Calculated properties

Task: estimate the transition-state theory on rev-vdW-DF2//r2SCAN+rVV10 result for the reaction C4H9S* + H2O → BuSH + OH* at a full inhibitor layer of butanethiol (bound by BuSH → C4H9S* + ½ H2; 6.1 per nm²) on clean Co(0001) surface (10 Pa gas pressure, 1.47 nm² cell) (remark: r2SCAN+rVV10 missed its lab check on layers' densities and losses).
Answer: Arrhenius activation energy for desorption of the gaseous product at 250 °C 0.78 eV and lg(k_des/s⁻¹) for gaseous product desorption, T = 250 °C 11.1

Task: estimate the PBE0-D3(BJ)//ωB97X-D3(BJ) result for the electron-induced heterolytic dissociation W(CO)₂(PH₃) → W(CO)₂⁻ + PH₃⁺ in the gas phase (remark: not checked against measurements).
Answer: thermodynamic threshold energy at 0 K 10.20 eV

Task: estimate the ωB97M-V//r2SCAN+rVV10 result for CH₃ on an amorphous HfO₂ film surface with [OH] = 6.7 nm⁻² (intact molecule, surface coverage 0.84 nm^-2) (remark: not checked against measurements; one small patch, and a learned potential made the glass).
Answer: Ead (negative values indicate attraction to the surface) -0.20 eV

Task: estimate the HSE06 on r2SCAN+rVV10 geometries result for a Pbcn TiO₂ (110) slab model (α-PbO₂ prototype, 2 cation layers, no substrate) (hkl relative to a 4.5 Å × 5.5 Å × 4.9 Å cell, unpassivated) (remark: not checked against measurements; these methods wrongly put other TiO2 phases below rutile).
Answer: energy with the rutile-structured bulk (P42/mnm) taken as zero 451.6 meV per cation and ΔE_bulk of the parent crystal vs. rutile (P42/mnm) -6.7 meV per cation

Task: estimate the PBE0-D3(BJ)/SMD//B3LYP-D4 with 12 explicit outer waters result for the aqueous half-reaction [Cu(C3H10N2)(H2O)3]²⁺ + e⁻ ⇌ [Cu(C3H10N2)(H2O)]⁺ + 2 H2O (ligand, in any protonation state: 1,3-diaminopropane) (remark: the method's mean absolute error on like measurements is 0.19 V).
Answer: standard half-cell reduction potential versus SHE -0.12 V

Task: estimate the r²SCAN result for a freestanding NW (wire axis ∥ [0001], D = 0.99 nm) of Ru [No. 194] (24 atoms per period) (remark: this method missed its lab check on elements' work functions; magnetic here, unlike the bulk, perhaps spuriously).
Answer: work function 4.34 eV

Q: What does GGA-PBEsol give for a-Rh₈₀N₂₀ (quenched from the melt) (remark: some light atoms bonded to each other; a learned potential made the glass)?
A: The shortest N–N nearest-neighbor distance is 1.20 Å, the min. N-to-Rh NN distance is 1.86 Å and the shortest Rh–Rh nearest-neighbor distance is 2.45 Å.

Task: estimate the LDA result for anatase TiO2 with 2 La for Ti and 1 O vacancy in 16 formula units (lowest arrangement found, stress-free, space group Pm, the ideal anatase cell's axes a ≤ b) (remark: the same calculation in r2SCAN+rVV10 missed its lab check; the anatase cell is partly reconstructed; functionals give different space groups; the cell is polar, so this may be a frozen ferroelectric's response).
Answer: frequency of the a-polarised soft phonon 37 cm^-1, soft-mode frequency along the b axis 264 cm^-1, ω_soft (E ∥ c) 315 cm^-1, soft-mode dielectric strength normalised to the sum over all polar phonons (E ∥ a) 0.16, proportion of the ionic dielectric response along b arising from the soft phonon 0.33 and c-axis soft-mode contribution normalized to the c-axis ionic dielectric constant 0.20

Task: estimate the LAK on r2SCAN geometries result for an In atom (neighbours O at 2.11, 2.12, 2.13, 2.15 and 2.19 Å; nearest metal Zn at 2.89 Å; 3.03 Å from the defect) at an O vacancy holding two H (charge +1; as two H on metals; the missing O was bonded to 1 Ga and 2 Zn; nearest metals Ga at 1.9 Å, Zn at 2.0 Å, Zn at 2.2 Å, Zn at 3.2 Å and Ga at 3.3 Å) in amorphous In-Ga-Zn oxide (In:Ga:Zn = 1:1:2) (remark: a learned potential made the glass; the structure isn't a minimum in HSE06; the isotropic part lacks core polarization; this form is never the stable one in HSE06).
Answer: a_iso(¹¹⁵In) -42.5 MHz, ¹¹⁵In HFCC (smallest-magnitude principal component) -40.8 MHz, ¹¹⁵In A-tensor principal value (middle by absolute value) -42.6 MHz and largest-magnitude principal value of the ¹¹⁵In hyperfine tensor -44.1 MHz

Q: What does r2SCAN ΔSCF on r2SCAN+rVV10 geometries give for a surface O atom (bonded to 2 Zn, and to Hf of the adsorbate; 0.1 Å below the adsorbate-free surface's top heavy atom) beside the adsorbed product of the step HfCl3* → HfCl2* + Cl* (earlier: HfCl4 dissociates at its bond to Cl) on clean (101̄0) surface of wurtzite ZnO (areal coverage of 0.75 per square nanometer) (remark: its lab check passed, but had no case like this; the product may have lower forms)?
A: The O 1s binding energy (referenced to the vacuum level of the adsorbate-free surface, calibrated to one measured line) is 535.64 eV, the O 1s binding energy shift relative to the substrate peak is 0.18 eV, the initial-state component of the O 1s binding energy shift with respect to the substrate line is -0.06 eV and the final-state contribution to the O 1s core-level shift relative to the substrate peak is 0.24 eV.

Q: What does PBE0-D3(BJ)//ωB97X-D3(BJ) give for electron-impact cracking of ZrHCl₃ gas to ZrCl₃⁺ + H + 2e⁻ (remark: not checked against measurements)?
A: The thermodynamic threshold energy at 0 K is 10.61 eV.

Task: estimate the r2SCAN+rVV10//rev-vdW-DF2 result for the reaction W((CH3)3CN)2(CH3NCH2)(N(CH3)2)* → W((CH3)3CN)2(N(CH3)2)* + CH3NCH2* on W(110) (remark: the same calculation in rev-vdW-DF2 missed its lab check; the barrier may be too low, as DFT didn't follow the whole path; an earlier saddle may be higher).
Answer: ETS − EIS, with the adsorbed reactant as initial state 0.41 eV

Q: What does r2SCAN+rVV10 give for O₂/c-TaN(100), clean surface, distorted (intact molecule, surface coverage 0.65 nm^-2) (remark: the thin slab distorts; the surface is metastable, as it has a lower form; at best metastable, as a reacted form is lower in r2SCAN+rVV10)?
A: The d_min(O_ads-Ta_surf) is 1.98 Å and the maximum change in O–O bond length upon adsorption is 0.255 Å.

Q: What does TASK on r2SCAN geometries give for Hf-doped InGaZnO₄ (R3m, 6.25% of Ga sites, 7.7×10²⁰ cm⁻³) (non-SOC calculation, crystal with distinct Ga and Zn layers, ordered array of charge-neutral dopants, undoped lattice constants from r2SCAN) (remark: the same calculation in HSE06 missed its lab check)?
A: The calculated shift in bandgap energy from the undoped to the doped crystal (host-like band edges) is 0.024 eV.

Q: What does PBE0-D3(BJ)/SMD//B3LYP-D4 give for aqueous-phase Ge–H bond breaking by the OH⁻ ion in GeH(GeH₃)₂-H (a molecular model of germanium) (2 additional explicit H₂O, etchant at 1 mol L⁻¹, associative reaction path) (remark: this method missed its lab check; the change with temperature is unreliable; rough, as its top isn't a saddle; ωB97M-V's barriers for Ge and SiGe are far above those from measured etch rates)?
A: The log10(k_Eyring/s⁻¹) per bond at 80 °C with 1 mol/L etchant is -5.2.

Task: estimate the LAK on r2SCAN geometries result for a Zn atom (bonded to 4 O; 2.92 Å from the defect) at an O vacancy holding one H (charge -1; as H on metal; the missing O was bonded to 3 In and 1 Zn; nearest metals In at 1.9 Å, In at 2.2 Å, In at 2.2 Å, In at 2.4 Å and Zn at 2.9 Å) in amorphous indium gallium zinc oxide with an atomic ratio of In:Ga:Zn = 4:2:3 (remark: such values missed their lab check; a learned potential made the glass; it may ionize in a larger cell; metals trap two of the electrons, and in HSE06 such forms are almost never as stable as charge +1).
Answer: zinc-67 quadrupolar coupling C_Q 18.0 MHz